Simulation summary

Calculations on interstitial H in amorphous Ga-Zn oxide (Ga:Zn = 1:5) (mean over sites) with DD-PBE0 + transition-state theory with r²SCAN prefactors (remark: a learned potential made the glass; not checked against measurements; a larger cell would probably lower r2SCAN's barrier at most sites) yield an order of magnitude (log10) of the per-second rate of the lowest-barrier hop from H on metal to hydroxyl at 100 °C, charge -1 of -0.7, an order of magnitude (log10) of the per-second rate of the lowest-barrier hop from H on metal to hydroxyl at 250 °C, charge -1 of 3.2 and an order of magnitude (log10) of the per-second rate of the lowest-barrier hop from H on metal to hydroxyl at 400 °C, charge -1 of 5.5. With HSE06 on r²SCAN geometries, we obtain for an O atom (bonded to 2 Ga and 1 Zn; 3.13 Å from the defect) at an O vacancy (charge 0; the missing O was bonded to 3 Ga; nearest metals Ga at 1.4 Å, Ga at 1.6 Å, Ga at 2.3 Å, Zn at 3.2 Å and Ga at 3.3 Å) in gallium zinc oxide (amorphous, 2 Ga per 1 Zn) (remark: such values missed their lab check; a learned potential made the glass) an oxygen-17 quadrupolar coupling C_Q of 4.89 MHz. Calculations on [Cu(C$_6$H$_4$N$_3$)(H$_2$O)] dissolved in water (linear, singlet, ligand bound by 1 ring N; ligand, in any protonation state: benzotriazole) with B3LYP-D4/C-PCM with no outer waters yield a distance from the most positive H to its bonded O atom of 0.973 Å, a zero point energy E$_{ZP}$ of 314.5 kJ mol⁻¹ and a number of atoms directly bonded to the copper atom of 2. Calculations on an isolated pair of neutral K and Fe atoms (lowest electronic state found, relative to the separate atoms) with scalar-relativistic ωB97M-V (remark: not checked against measurements) yield a V(r = 0.2 Å) of 9370.0 eV, a V(r = 0.25 Å) of 5848.7 eV, a V(r = 0.3 Å) of 3798.1 eV, a V(r = 0.35 Å) of 2543.8 eV, a V(r = 0.4 Å) of 1768.7 eV and a V(r = 0.45 Å) of 1277.3 eV. Calculations on the aqueous cleavage of the Si-Br bond of SiH(SiH3)2-Br (a cluster model of silicon after a halogen's etch) by F⁻ (3 further explicit waters, etchant at 1 mol/L, associative path) with LC-ωPBE-D3(BJ)/SMD//B3LYP-D4 (remark: this method missed its lab check; the change with temperature is unreliable; rough, as its top isn't a saddle) yield a log₁₀(k$_{TST}$/s⁻¹) per bond (80 °C, [etchant] = 1 M) of 6.3. With one-shot HSE06 on r²SCAN+rVV10 orbitals and geometries, we obtain for an isolated slab with 8 metal-atom layers built from bulk P21/c ZrO$_2$ in the (110) orientation (at +3% biaxial strain, bare) (remark: not checked against measurements; the k-mesh can miss a band edge) an average bulk-based EA of the two surfaces of 1.45 eV. Calculations on interstitial O in aluminium nitride (charge 0) with r2SCAN yield a Bader effective charge of an individual Al atom at a distance of 4.0 Å from the defect center of 2.40 e and a Bader effective charge of an individual N atom at a distance of 4.3 Å from the defect center of -2.41 e. With B3LYP-D4/C-PCM, we obtain for the intermediate in the aqueous cleavage of the Si-C bond of Si(OH)3-CH2SiH3 (a cluster model of SiC or SiCO) by HF2⁻ (2 further explicit waters, etchant at 1 mol/L, associative path; at this point: adduct) a length of the Si–C bond to the leaving group of 1.876 Å, a d(Si–F) of the new bond of 1.750 Å and a new bond–leaving group bond angle of 93 degrees. With transition-state theory on rev-vdW-DF2//r²SCAN+rVV10, we obtain for the reaction H* + H* → H2(g) (recombinative desorption) at two neighbouring rebonded atoms at a step's foot (Si-H and Si-H) on H-covered Si(001)-2×1 with rebonded SB steps (4.73 nm² cell) (remark: r2SCAN+rVV10 missed its lab check on barriers) a decadic logarithm of the kinetic constant for passing over the barrier, k in s⁻¹, at 400 °C of -1.3, a decadic logarithm of the kinetic constant for passing over the barrier, k in s⁻¹, at 600 °C of 2.3, a decadic logarithm of the kinetic constant for passing over the barrier, k in s⁻¹, at 800 °C of 4.5 and a decadic logarithm of the kinetic constant for passing over the barrier, k in s⁻¹, at 1000 °C of 6.1. With r2SCAN, we obtain for vacant O site in amorphous InGaZnO$_4$ (270 K/ps quench) (168-atom sample no. 3) (remark: a learned potential made the glass; not checked against measurements; the RPA puts such levels lower in energy) a depth of the thermodynamic transition level ε(+2/0) below the CBM, using the most stable site for each charge of -0.07 eV. Calculations on substitutional F on the O site at the (11$\bar{2}$0) prismatic stacking fault in zinc(II) oxide (P6$_3$mc) (with a shift of 1/2[1-101], charge +1) with r2SCAN (remark: not checked against measurements) yield an E$_{seg}$ at the site nearest the fault plane, negative for binding of -0.321 eV. Calculations on B on Si's site next to P on Si's site in beta-Si3N4 (P63/m) (charge 0, C1 symmetry, local vibrational mode: the highest of 6, mostly of atoms other than the defect's P and B, in a phonon gap) with r2SCAN yield a squared amplitude of the normalized mass-weighted eigenvector on a N atom close to the defect of 0.22, a squared amplitude of the normalised mass-weighted eigenvector on one N atom at a distance of 1.56 Å from the defect B of 0.13, a squared amplitude of the normalised mass-weighted eigenvector on one N atom at a distance of 1.58 Å from the defect B of 0.06, a fraction of the mode's kinetic energy localized on the defect's B atom of 0.05, a squared amplitude of the normalised mass-weighted eigenvector on one N atom at a distance of 1.67 Å from the defect P of 0.03 and a squared amplitude of the normalized mass-weighted eigenvector on a Si atom close to the defect of 0.02. With CCSD(T)//PBE0-D3(BJ), we obtain for the gas-phase reaction SiCl2(PH3) → SiCl2 + PH3 (remark: not checked against measurements) a reaction enthalpy for bond cleavage at 298 K of 27.2 kJ mol⁻¹. With PBEsol ΔSCF on HSE06 geometries, we obtain for an N atom (bonded to 2 Si at 1.74 to 1.75 Å and 1 Ga at 1.92 Å; 3.0 Å from the defect's centre; 1.1 Å into the amorphous Si3N4 from the interface at the Ga face (0001) of GaN) at an N vacancy (charge 0; spin moment 1 μB; 1.4 Å into the GaN from the interface at the Ga face (0001) of GaN) in a stack of Si3N4 on the polar faces of GaN (remark: atoms' shifts narrowly missed their lab check; one small model of the interface) an initial-state part of the defect-induced N 1s BE shift (same atom, with vs. without the defect) of 0.16 eV and a N 1s chemical shift due to final-state effects, relative to the same atom in the defect-free system of -0.22 eV. With r²SCAN ΔSCF on r²SCAN+rVV10 geometries, we obtain for an O atom (bonded to C, and to 2 Rh of the surface) of intact adsorbed acetone on bare Rh(111) (coverage 1.01 per nm²) (remark: not checked against measurements) a core-level O 1s binding-energy shift (relative to O bonded to C in gaseous acetone, after adding the adsorbate-free surface's work function) of -2.24 eV, an initial-state part of the O 1s shift (relative to O bonded to C in gaseous acetone, after adding the adsorbate-free surface's work function) of 2.14 eV and a final-state (screening) part of the O 1s shift (relative to O bonded to C in gaseous acetone, after adding the adsorbate-free surface's work function) of -4.38 eV. Calculations on an interstitial H defect in the near-interface region of a HfO$_2$/SiO$_2$/Si$_{0.75}$Ge$_{0.25}$(001) stack with the Si$_{0.75}$Ge$_{0.25}$ strained to match Si (0.6 Å into the amorphous SiO2 from interface 4, the lower (001) face of Si0.75Ge0.25 against SiO2, bonded to 2 Si at charge +1, bonded to 1 Si at charge -1) with TASK (remark: one site in one model; a lower state of another sort isn't counted; its depth differs with its charge; the same calculation in HSE06 missed its lab check) yield a U_eff (q = 0) of 1.26 eV. With r²SCAN ΔSCF on r²SCAN+rVV10 geometries, we obtain for a C atom (bonded to H, C and S; C-C 1.39 Å, C-S 1.70 Å) of intact adsorbed thiophene on Al$_2$O$_3$(0001) (α phase, clean surface) (coverage 0.73 per nm²) (remark: its lab check passed, but had no case like this) an E$_B$(C 1s) (adsorbate-free surface E$_{vac}$ = 0, calibrated to one experimental line) of 290.97 eV. With r²SCAN + Boltzmann transport with a constant mean free path, we obtain for YIrGe$_2$ (Immm) (r2SCAN structure, axes a < b < c) (remark: not checked against measurements) an orbital MR (B ⊥ I, Bλ = 100 T nm, three-axis average) of 2.2 %, an orbital MR (B ⊥ I, Bλ = 1000 T nm, three-axis average) of 48 %, a longitudinal orbital MR ratio [ρ(B) − ρ(0)]/ρ(0) at Bℓ = 100 T nm, three-axis mean of 0.94 % and a longitudinal orbital MR ratio [ρ(B) − ρ(0)]/ρ(0) at Bℓ = 1000 T nm, three-axis mean of 19 %. With HSE06, we obtain for a regular Si-N bond near the interface of nitrided SiO2 on Si(001) (1.5 Å into the amorphous SiO2 from interface 1, total charge 0, reaction: Si-N + H2O → Si-OH + H-N) (remark: one path at one site in one model; not checked against measurements) a forward reaction barrier of 1.24 eV, a reverse energy barrier of 1.01 eV and a reaction energy (negative = exothermic) of 0.23 eV. With ωB97M-V/SMD//B3LYP-D4, we obtain for the transition state in the aqueous oxidation of the Ge-Si bond of GeH(GeH3)(SiH3)-SiH3 (a cluster model of SiGe) by peracetic acid (3 further explicit waters, etchant at 1 mol/L, one-step oxidation; at this point: Ge-O forms, Si-O forms, Ge-Si breaks, O-O breaks and H transfer) a Ge-Si Wiberg bond order (bond to the leaving group) of 0.74, an intrinsic atomic orbital partial charge on the central germanium atom of -0.10 e, an intrinsic atomic orbital (IAO) charge of the departing silicon of 0.66 e and a Ge-O WBO (bond being formed) of 0.14. With PBE0-D3(BJ)//ωB97X-D3(BJ), we obtain for the gas-phase formation of RhH(CH$_2$CHCH$_2$)$_2$ and BH$_2$CH$_2$CHCH$_2$ from Rh(CH$_2$CHCH$_2$)$_3$ and BH$_3$ via ligand exchange (remark: not checked against measurements; a lower saddle may exist) a singlet TS enthalpy at 298 K with respect to the isolated reactants (step 1 of 2) of -1.9 kJ mol⁻¹. Calculations on an O atom (bonded to 3 Hf at 2.03 to 2.57 Å and 1 Ti at 2.16 Å; 2.4 Å into the monoclinic HfO2(001) from the electrode's outer plane) in a stack of HfO$_2$ (monoclinic, (001) orientation) between TiN(111) electrode layers with PBEsol ΔSCF on r²SCAN geometries (remark: atoms' shifts narrowly missed their lab check; one small model of the interface; the shift's zero is unsure by a few tenths of an eV) yield an O 1s core-level shift with respect to the mean binding energy 3–5.5 Å from the metal in m-HfO$_2$(001) of -0.57 eV, an initial-state component of the O 1s binding-energy shift, referenced to the average peak position in m-HfO$_2$(001) between 3 and 5.5 Å from the metal of -0.23 eV and a final-state relaxation contribution to the O 1s XPS chemical shift from the average peak position 3 to 5.5 Å away from the metal in monoclinic HfO$_2$(001) of -0.34 eV. Calculations on an adsorbed Ru monomer on Ti(0001) stretched biaxially by 1.5% with PBEsol (remark: not checked against measurements) yield a lowest hopping diffusion barrier of 0.321 eV. With r²SCAN+rVV10, we obtain for the reaction FC6H4NH2 → C6H5FN* + H* (by N-H scission, opening one of the surface's Si-O bonds) on methylated amorphous SiO2 (a model of SiOCH), with 2.8 Si-CH3 and 1.4 OH per nm² (1.45 nm² cell) (remark: one patch of a glass that a learned potential made; the slab may have a lower form) a q$_B$(reacting Si, TS) from Bader charge analysis of 3.32 e, a q$_B$(reacting O, TS) from Bader charge analysis of -1.56 e, a q$_B$(reacting N, TS) from Bader charge analysis of -1.49 e and a q$_B$(reacting H, TS) from Bader charge analysis of 0.61 e.